Simulation summary

Formula  Symmetry  Case  Theory  Remark  Result
Nb14AlB13  C2  -  r2SCAN meta-GGA  -  average DOS within approximately ±0.4 eV of the Fermi level 0.238 states/eV per atom
Pd6CuGa  P4/mmm  neutral Cu-on-Pd antisite (site 1 of 2), 32-atom cell, from the pure elements  MACE-MPA-0 (machine-learned potential)  -  formation energy -0.1 eV
Ca₃AuIn₃Si₂  P6̄2m  -  PET-MAD-S 1.6 (machine-learned potential)  -  bulk elastic modulus 57 GPa
Sn₃AsTe₂  C2/m  (0 0 1)-oriented surface, 19.7 Å film  HSE06 hybrid DFT  -  vacuum work function 4.7 eV
Pt4S4Se3Te  Pm  neutral S-on-Pt antisite (site 2 of 4), 24-atom cell  HSE06+D3(BJ)  -  average DOS within approximately ±0.4 eV of the Fermi level 0.092 states/eV per atom
Fe₆AlSi₅  Immm  (0 0 1)-oriented surface, 5.8 Å film  DFT (PBEsol)  -  average DOS within approximately ±0.2 eV of the Fermi level 0.974 states/eV per atom; spin polarization around the Fermi energy -23.70 %; highest spin moment of any atom 0.890 μB
Ag₂CuAlTe₄  C2  -  PET-OMat-S (machine-learned potential)  -  volume per atom 30 A^3/atom
Pt₈Ni  I4/mmm  -  GAM  -  magnetization M 0.4 μB/atom
KPtF6  -  (11-20) film, about 7 Å thick, with N for the outermost F  HSE06 hybrid DFT  doubtful: this k-mesh is coarse for a metal  vacuum work function 7.1 eV
BaY₃Ru  Pmma  (0 0 1)-oriented surface, 13.3 Å film  DFT (PBEsol)  -  average DOS within approximately ±0.2 eV of the Fermi level 1.107 states/eV per atom
Pt₄NiCu₄  I4/mmm  -  r2SCAN meta-GGA  -  formation energy per atom -0.1 eV atom⁻¹
CaC4O4  I41/amd  (110) surface, 9.7 Å film  HISS  -  conduction band minimum below the vacuum level 2.8 eV
GaAl₄As₂Sb₃  I4̄m2  (1 0 0)-oriented surface, 8.4 Å film  HISS  -  VBM depth below vacuum 5.5 eV
V₂Co₂Zn  P4/mbm  -  MACE-MPA-0 (machine-learned potential)  -  formation energy per atom -0.1 eV atom⁻¹
Y₂Pt₉Ag  P4/mmm  neutral platinum vacancy (site 4 of 4), 24-atom cell  rev-vdW-DF2  -  average DOS within approximately ±0.4 eV of the Fermi level 0.773 states/eV per atom
Co₆Al₅Ga₃  Pm  -  r2SCAN+rVV10  -  average DOS within approximately ±0.4 eV of the Fermi level 0.667 states/eV per atom